DFT results

According to r²SCAN, platinum hopping between interstitial positions in Ti3SiC2 in P63/mmc has a QTAIM charge of Pt in the ground-state configuration of -2.01 e, a m_Pt, lowest-energy state of 0 Bohr magnetons, a defect-induced volume change upon relaxation, lowest-energy state of 14.3 Å^3, a d_min(Pt-Si) in the lowest-energy configuration of 2.31 angstrom and a d_min(Pt-Ti) in the lowest-energy configuration of 2.52 angstrom. According to r²SCAN, an extra Pt atom in organosilicate glass (SiCOH) with CH2 as a quarter of its bridges (charge 0, mean over cells) (remark: the glass is a bond-switching model) has a Bader charge on the platinum (Pt) atom at the migration transition state of -0.15 e, a net spin moment at the migration saddle point of 0.0 Bohr magnetons, a nearest-neighbor distance of Pt at the transition state of migration of 1.92 angstrom and a strain energy of the amorphous host at the migration saddle point of 1.25 eV. According to r²SCAN, vacancy-assisted platinum migration in HfB2 in P6/mmm (on the Hf sublattice, in a pair with one Hf vacancy) has a QTAIM (Bader) net atomic charge of Pt at the saddle point of -0.69 e, a magnetic moment of Pt at the transition state of 0 Bohr magnetons, a relaxation volume ΔV_rel at the transition state of 5.6 Å^3, a shortest Pt-B interatomic distance at the saddle point of 2.21 angstrom and a shortest Pt-Hf interatomic distance at the saddle point of 2.68 angstrom. According to r²SCAN, an Pt atom inserted into amorphous Ni50Ta50 (starting positions at the largest voids, after relaxation, mean over sites) (remark: a learned potential made the glass) has a QB(Pt) at the TS of the lowest-Ea hop of -1.44 e, a V_Bader(Pt) at the lowest-barrier saddle point of 19.6 Å^3, a magnetic moment on Pt at the transition state for the lowest-energy-barrier hop of 0 Bohr magnetons and a distance from Pt to its nearest atom at the easiest hop's saddle of 2.44 angstrom.